| compound | symmetry | case | method | remark | result |
|---|---|---|---|---|---|
| FrRb$_{2}$TaO$_{4}$ | I-42m | +2% (001) biaxial strain | GGA-PBEsol | without LO-TO splitting | maximum zone-center phonon frequency (no LO-TO splitting) 813 cm^-1 |
| BaLaAg$_{2}$Sn$_{2}$ | P-3m1 | - | MACE-MPA-0 (machine-learned potential) | - | minimum optical phonon frequency ω$_{min}$ at the Γ point (imaginary modes negative) 42.71 cm^-1 |
| VMo | P4/nmm | - | optPBE-vdW | - | cell volume per atom 14.6 Å3/atom |
| Li2MgHgAs2 | P-4m2 | - | GGA-PBEsol | without LO-TO splitting | maximum zone-center phonon frequency (no LO-TO splitting) 363 cm^-1 |
| RhTeS$_{2}$ | C2/m | +2.4% (001) biaxial strain | DFT-LDA | - | electronic DOS in a window of about ±0.2 eV centered on the Fermi energy 0.336 states/eV per atom; Fermi-surface average of v$_{F}$ 5.523 10⁵ m/s |
| Ti$_{2}$Ru$_{3}$Sb$_{2}$ | R3m | - | GGA-PBEsol | - | B$_{0}$ 196 GPa |
| Ba$_{2}$Cd$_{2}$O$_{2}$SeTe | P3m1 | lattice fixed to that of Ba$_{2}$Zn$_{2}$O$_{2}$SeTe | GGA-PBEsol | doubtful | static ε$_{r}$ 10.7 |
| Ba2CdO3 | P-3m1 | - | optB88-vdW | - | calculated lowest direct bandgap 2.176 eV |
| ZnSb2 | I4122 | - | optB88-vdW | - | electronic DOS in a window of about ±0.2 eV centered on the Fermi energy 0.139 states/eV per atom |
| BaRhAu$_{2}$ | R-3m | - | MACE-MPA-0 (machine-learned potential) | - | G$_{VRH}$ 19.97 GPa; E$_{VRH}$ 53.47 GPa; c$_{11}$ 128.8 GPa; c$_{12}$ 45.70 GPa; c$_{13}$ 20.59 GPa; c$_{33}$ 83.97 GPa |
| Na2CuAs | Cmcm | - | mBJ | - | calculated energy gap 1.37 eV |
| SrYO$_{4}$ | Cm | - | HSE06 hybrid DFT | - | cell volume per atom 15.2 Å3/atom |
| MnMoN2 | P63/mmc | - | GGA-PBEsol | not the ground state | calculated energy gap 0.00 eV |
| RbH$_{2}$SI | Pmma | - | GGA-PBEsol | - | B$_{0}$ 8 GPa |
| CuAl$_{3}$As$_{2}$Se$_{2}$ | P-4m2 | - | PET-OMAD-S (machine-learned potential) | - | B$_{0}$ 69 GPa |
| CaNiPdSi$_{2}$ | I-4m2 | - | HSE06 hybrid DFT | - | c$_{33}$ 179.7 GPa; c$_{44}$ 57.47 GPa; polycrystalline Poisson's ratio ν (Hill average) 0.315; polycrystalline longitudinal elastic wave velocity v$_{l}$ 5.749 km s⁻¹; transverse sound velocity v$_{t}$ of the polycrystalline aggregate 2.989 km s⁻¹; Debye temperature Θ$_{D}$ from the average sound velocity 392.6 K |
| Ti$_{2}$In | Cmcm | - | MS-PBEl | - | cell volume per atom 18.5 Å3/atom |
| YZr$_{2}$Au | P4mm | - | GGA-PBEsol | - | cell volume per atom 22.6 Å3/atom |
| CaSn$_{2}$Bi | P4/mmm | - | SOGGA | - | minimum optical phonon frequency ω$_{min}$ at the Γ point (imaginary modes negative) 67.33 cm^-1 |
| Na$_{2}$MgZnB$_{2}$N$_{4}$ | C222 | - | HSE06 hybrid DFT | - | calculated energy gap 2.86 eV |
| Ti$_{4}$TaV$_{3}$Mn$_{2}$ | Amm2 | under uniaxial strain of +1% in the [100] direction | HSE06 hybrid DFT | - | electronic DOS in a window of about ±0.2 eV centered on the Fermi energy 0.663 states/eV per atom; strain energy 0.948 meV/atom; applied uniaxial stress (σ > 0 for tension) 1.913 GPa |
| KTlS3 | Cmc21 | - | GGA-PBEsol | - | cell volume per atom 25.4 Å3/atom |
| ZrAuIn | P6$_{3}$/mmc | - | PET-OMAD-S (machine-learned potential) | without LO-TO splitting | maximum zone-center phonon frequency (no LO-TO splitting) 180 cm^-1 |
| Mg$_{4}$Sc$_{4}$ZnAg | Cmmm | - | GGA-PBEsol | doubtful: it relaxed to a cell whose proportions differ from the given one's by over 8%; without LO-TO splitting | maximum zone-center phonon frequency (no LO-TO splitting) 250 cm^-1 |